Calculated properties

According to MACE-MPA-0 (machine-learned potential), Mn3Fe4 [R3m] (remark: not the ground state) has a B_0 of 140 GPa.

According to PBEsol, monoclinic AuCu2In4 intermetallic [C2/m] has a B_0 of 81 GPa.

According to MACE-MPA-0 (machine-learned potential), monoclinic Co2Pt6Cu5Ni3 intermetallic [C2] has a B_0 of 186 GPa.

At the MEAM (force field) level, monoclinic Pt5Ni7 intermetallic [C2/m] shows a B_0 of 222 GPa.

According to PBEsol, monoclinic Sc4SbBi3 [P2/c] has a B_0 of 66 GPa.

At the r2SCAN level, trigonal ZrTa7C4 (zirconium tantalum carbide) [P3m1] shows a B_0 of 252 GPa.

At the PET-OMat-S (machine-learned potential) level, orthorhombic TaNbAu2 intermetallic [Cmm2] shows a B_0 of 157 GPa.

According to PET-OMat-S (machine-learned potential), monoclinic Co4Al2SiGe3 [Cm] has a B_0 of 148 GPa.

At the PBEsol level, trigonal InB2P2As [P3m1] shows a B_0 of 94 GPa.

According to rVV10, monoclinic In2Ga4Te3S3 [Cm] has a B_0 of 27 GPa.

According to PBEsol, tetragonal Hf4GeSi [P4/mcc] has a B_0 of 145 GPa.

At the MACE-MPA-0 (machine-learned potential) level, hexagonal Sc3Zr3MnBi2 intermetallic [P-62m] shows a B_0 of 63 GPa.

At the SevenNet-0 (machine-learned potential) level, tetragonal Sc4GeS3 [I4/mmm] shows a B_0 of 85 GPa.

According to PBEsol, rhombohedral CdInSbSe [R3m] has a B_0 of 45 GPa.

According to PBEsol, Zr4TiIn3 [I4/mmm] has a B_0 of 105 GPa.

According to PBEsol, Lu5ScIrO12 [P1] has a B_0 of 161 GPa.